Computed values

Within r2SCAN, the (100) surface of orthorhombic InAu2Sb in Pmmn, #59 (8.7-Å-thick slab) is found to have a density of states within about 0.2 eV of the Fermi level of 0.308 states/eV per atom.